Computed values

N2SSeTeY4 in P-1, P-1 configuration, 80% heteroatomic pairs / LDA / CBM effective mass: 0.61 mₑ